At the rev-vdW-DF2 level, H2 on EtCp-precovered Mo(110) (2.3 EtCp/nm²) (surface cell area 1.75 nm²) (remark: an adsorbed state may be short-lived; it may split as it lands) shows a shortest bond from adsorbate H to surface Mo of 1.85 Å and a H-H bond length within the adsorbate of 0.89 Å.